Simulation summary

## WZrS2Se2 (P3m1, trigonal)
GFN1-xTB (tight binding) results
remark: doubtful: it relaxed to a cell whose proportions differ from the given one's by over 8%
lowest zone-centre optic mode frequency (negative when imaginary): 21.15 cm⁻¹

## Ga2AlP2As (P-3m1)
HSE03 results
lowest zone-centre optic mode frequency (negative when imaginary): 65.65 cm⁻¹

## Sc2AlN3 (P-3m1, trigonal)
r²SCAN results
lowest zone-centre optic mode frequency (negative when imaginary): 186.3 cm⁻¹
average lattice thermal conductivity at 300 K: 21.58 W/(m K)
lattice contribution to the thermal conductivity normal to the c axis at 300 K: 21.45 W/(m K)
κL,c(300 K): 21.82 W/(m K)
isotropic average of the lattice thermal conductivity tensor at 300 K in the absence of isotopic disorder: 21.58 W/(m K)

## MgPd2In (Fm-3m, cubic)
HISS results
lowest zone-centre optic mode frequency (negative when imaginary): 106.6 cm⁻¹

## CdSiPBi (I2_12_12_1, orthorhombic), [010] axis strained uniaxially by -1.2%
PBEsol results
lowest zone-centre optic mode frequency (negative when imaginary): 28.73 cm⁻¹

## Ca3AsBrCl2 (P4/mmm, tetragonal)
rVV10 results
lowest zone-centre optic mode frequency (negative when imaginary): 30.89 cm⁻¹

## Sc2SnN3 (Immm)
r²SCAN results
lowest zone-centre optic mode frequency (negative when imaginary): 75.72 cm⁻¹

## Hf3PtSe8 (P-3m1, trigonal), +0.8% (0001) biaxial strain
HSE06+D3(BJ) results
lowest zone-centre optic mode frequency (negative when imaginary): 20.12 cm⁻¹

## ordered Ga0.2Al0.8N (Immm, orthorhombic), 6 GPa
r²SCAN results
lowest zone-centre optic mode frequency (negative when imaginary): 169.7 cm⁻¹
average lattice thermal conductivity at 300 K: 37.77 W/(m K)
isotropic average of the lattice thermal conductivity tensor at 300 K in the absence of isotopic disorder: 38.05 W/(m K)

## BiTlF6 (R-3), -1.2% biaxial strain in the (10-10) plane
r²SCAN results
lowest zone-centre optic mode frequency (negative when imaginary): 53.84 cm⁻¹
average high-frequency dielectric constant: 2.901
zero-frequency electronic refractive index (directional average): 1.703

## La6Zn4AlSn (I4/mmm)
SevenNet-l3i5 (machine-learned potential) results
lowest zone-centre optic mode frequency (negative when imaginary): 47.07 cm⁻¹

## BaPd2Sn2 (C2/m, monoclinic), uniaxially strained by +2.4% along [100], zero transverse strain
r²SCAN results
lowest zone-centre optic mode frequency (negative when imaginary): 49.86 cm⁻¹

## rhombohedral tungsten disulphide, [1-100] axis strained uniaxially by -1.6%
r²SCAN+D3(BJ) results
lowest zone-centre optic mode frequency (negative when imaginary): 300.3 cm⁻¹

## α-Ti (P63/mmc), +1.5% shear strain between [11-20] and [1-100]
PBEsol results
lowest zone-centre optic mode frequency (negative when imaginary): 126.6 cm⁻¹

## CuAu-ordered copper aluminium diselenide, [110] axis strained uniaxially by +0.8%
LDA results
lowest zone-centre optic mode frequency (negative when imaginary): 53.23 cm⁻¹

## SBr (Aea2, orthorhombic), 6 GPa
rVV10 results
lowest zone-centre optic mode frequency (negative when imaginary): 51.38 cm⁻¹